Computed values

FeRh12Pt3 (No. 123) by r2SCAN meta-GGA => Fe 3d PDOS at E_F (states/eV/Fe atom) 0.44, Rh 4d PDOS at E_F (states/eV/Rh atom) 1.38, Pt 5d PDOS at E_F (states/eV/Pt atom) 1.09
Ti3VRh12 (No. 123) by r2SCAN meta-GGA => Ti 3d PDOS at E_F (states/eV/Ti atom) 0.53, V 3d PDOS at E_F (states/eV/V atom) 0.69, Rh 4d PDOS at E_F (states/eV/Rh atom) 0.58
AgAuSe (No. 12) by r2SCAN meta-GGA => Ag 4d PDOS at E_F (states/eV/Ag atom) 0.021, Au 5d PDOS at E_F (states/eV/Au atom) 0.022, Se 4p PDOS at E_F (states/eV/Se atom) 0.10
LiU2PuS4 (P2/m) by r2SCAN meta-GGA => U 6d PDOS at E_F (states/eV/U atom) 0.23, U 5f PDOS at E_F (states/eV/U atom) 0.67, Pu 6d PDOS at E_F (states/eV/Pu atom) 0.21, Pu 5f PDOS at E_F (states/eV/Pu atom) 0.95, S 3p PDOS at E_F (states/eV/S atom) 0.043
Sc2MnPd (No. 123) by r2SCAN meta-GGA => Sc 3d PDOS at E_F (states/eV/Sc atom) 0.80, Mn 3d PDOS at E_F (states/eV/Mn atom) 0.67, Pd 4d PDOS at E_F (states/eV/Pd atom) 0.15
SmCrGe3 (No. 194) by r2SCAN meta-GGA => Sm 5d PDOS at E_F (states/eV/Sm atom) 0.21, Cr 3d PDOS at E_F (states/eV/Cr atom) 0.42, Ge 4s PDOS at E_F (states/eV/Ge atom) 0.027, Ge 4p PDOS at E_F (states/eV/Ge atom) 0.12
LaNi (No. 62) by r2SCAN meta-GGA => La 5d PDOS at E_F (states/eV/La atom) 0.83, La 4f PDOS at E_F (states/eV/La atom) 0.077, Ni 3d PDOS at E_F (states/eV/Ni atom) 0.34
CaIr6Ge3Si (P-6m2) by r2SCAN meta-GGA => Ca 3d PDOS at E_F (states/eV/Ca atom) 0.16, Ir 5d PDOS at E_F (states/eV/Ir atom) 0.39, Ge 4s PDOS at E_F (states/eV/Ge atom) 0.031, Ge 4p PDOS at E_F (states/eV/Ge atom) 0.14, Si 3p PDOS at E_F (states/eV/Si atom) 0.10
Ta2Mo3 (No. 123) by r2SCAN meta-GGA => Ta 5d PDOS at E_F (states/eV/Ta atom) 0.30, Mo 4d PDOS at E_F (states/eV/Mo atom) 0.43
ZrPdGa (No. 62) by r2SCAN meta-GGA => Zr 4d PDOS at E_F (states/eV/Zr atom) 0.65, Pd 4d PDOS at E_F (states/eV/Pd atom) 0.13, Ga 4s PDOS at E_F (states/eV/Ga atom) 0.016, Ga 4p PDOS at E_F (states/eV/Ga atom) 0.26
Mg8PtGe2 (No. 12) by r2SCAN meta-GGA => Pt 5d PDOS at E_F (states/eV/Pt atom) 0.12, Ge 4s PDOS at E_F (states/eV/Ge atom) 0.021, Ge 4p PDOS at E_F (states/eV/Ge atom) 0.18
ordered ScTa0.5Nb0.5Ge (No. 115) by r2SCAN meta-GGA => Sc 3d PDOS at E_F (states/eV/Sc atom) 0.65, Ta 5d PDOS at E_F (states/eV/Ta atom) 0.49, Nb 4d PDOS at E_F (states/eV/Nb atom) 0.49, Ge 4s PDOS at E_F (states/eV/Ge atom) 0.006, Ge 4p PDOS at E_F (states/eV/Ge atom) 0.072
Ca3Al3P (No. 11) by r2SCAN meta-GGA => Ca 3d PDOS at E_F (states/eV/Ca atom) 0.19, Al 3p PDOS at E_F (states/eV/Al atom) 0.38, P 3p PDOS at E_F (states/eV/P atom) 0.099
BaLaPt4Ge4 (No. 6) by r2SCAN meta-GGA => Ba 5d PDOS at E_F (states/eV/Ba atom) 0.51, La 5d PDOS at E_F (states/eV/La atom) 0.61, La 4f PDOS at E_F (states/eV/La atom) 0.078, Pt 5d PDOS at E_F (states/eV/Pt atom) 0.32, Ge 4s PDOS at E_F (states/eV/Ge atom) 0.050, Ge 4p PDOS at E_F (states/eV/Ge atom) 0.45
Mo2MnFe5B2 (P4/mbm) by r2SCAN meta-GGA => Mo 4d PDOS at E_F (states/eV/Mo atom) 0.74, Mn 3d PDOS at E_F (states/eV/Mn atom) 0.72, Fe 3d PDOS at E_F (states/eV/Fe atom) 0.87, B 2p PDOS at E_F (states/eV/B atom) 0.12
V2CuSb3 (P-4m2) by r2SCAN meta-GGA => V 3d PDOS at E_F (states/eV/V atom) 0.43, Cu 3d PDOS at E_F (states/eV/Cu atom) 0.057, Sb 5s PDOS at E_F (states/eV/Sb atom) 0.004, Sb 5p PDOS at E_F (states/eV/Sb atom) 0.11